Ti₂Co₃Ge (titanium cobalt germanide) (P6₃/mmc, no. 194), (101̄0)-oriented surface, 4.2 Å slab by hybrid DFT (HSE06) → density of states within about 0.2 eV of the Fermi level 0.581 states/eV per atom
La₂AgSi₃ (lanthanum silver silicide) (P6̄m2, no. 187), (112̄0)-oriented surface, 6.3 Å slab by r2SCAN+SOC → density of states within about 0.2 eV of the Fermi level 0.643 states/eV per atom
CrAl₁₂ intermetallic, (001) film, ≈8 Å thick, Al → Ga substitution at the outermost Al sites by DFT-PBEsol (remark: doubtful) → density of states within about 0.2 eV of the Fermi level 0.378 states/eV per atom, largest spin moment on one atom 0.967 μB
Co₃Ni intermetallic (Pmmn, no. 59), (001)-oriented surface, 12.8 Å slab by DFT (r2SCAN) → density of states within about 0.2 eV of the Fermi level 0.681 states/eV per atom, spin polarisation near the Fermi level -66.44 %, largest spin moment on one atom 2.036 μB
ordered InSbSe₁.₅Te₁.₅ (P1, no. 1), sheet, 2-layer-thick film by PBEsol+D3(BJ) → density of states within about 0.2 eV of the Fermi level 0.294 states/eV per atom
Au6Cu5In (P2/m), (001) surface, 19.9 Å film by r2SCAN+rVV10 → density of states within about 0.2 eV of the Fermi level 0.298 states/eV per atom
GeSiC (010) (Cm, no. 8), 9.9 Å slab by DFT-PBEsol → density of states within about 0.2 eV of the Fermi level 0.231 states/eV per atom
MgSc₅Ir₄ intermetallic (P4/mmm, no. 123), (110)-oriented surface, 8.9 Å slab by HSEsol → density of states within about 0.2 eV of the Fermi level 0.575 states/eV per atom
LaZr₈ intermetallic (I4/mmm, no. 139), (001)-oriented surface, 6.8 Å slab by hybrid DFT (HSE06) → density of states within about 0.2 eV of the Fermi level 1.382 states/eV per atom
Mg₄Zn₃ intermetallic (P6₃/m, no. 176), (0001)-oriented surface, 11.5 Å slab by hybrid DFT (HSE06) → density of states within about 0.2 eV of the Fermi level 0.353 states/eV per atom
ZrTa8Nb2, (001) film, about 7 Å thick (on the ordered crystal's own axes), with W for the outermost Ta by HISS → density of states within about 0.2 eV of the Fermi level 0.724 states/eV per atom
LuVO4, (001) film, about 8 Å thick (on the ordered crystal's own axes), with Se for the outermost O by DFT (r2SCAN) → density of states within about 0.2 eV of the Fermi level 0.246 states/eV per atom, spin polarisation near the Fermi level 58.43 %, largest spin moment on one atom 0.860 μB
PdPtSb2 (P-3m1) by DFT (r2SCAN) → density of states within about 0.2 eV of the Fermi level 0.477 states/eV per atom, mean Fermi velocity 7.168 10⁵ m/s
SrNi₄Ga₂ intermetallic (I4/mcm, no. 140), (101)-oriented surface, 7.9 Å slab by hybrid DFT (HSE06) → density of states within about 0.2 eV of the Fermi level 0.418 states/eV per atom
Ti₂CoGa₃ intermetallic (P6₃/mmc, no. 194), (101̄0)-oriented surface, 13.0 Å slab by DFT (LDA) → density of states within about 0.2 eV of the Fermi level 1.153 states/eV per atom, spin polarisation near the Fermi level -2.02 %, largest spin moment on one atom 0.342 μB
Ti₂Se (titanium selenide) (C2/m, no. 12), (110)-oriented surface, 9.8 Å slab by DFT-PBEsol → density of states within about 0.2 eV of the Fermi level 1.022 states/eV per atom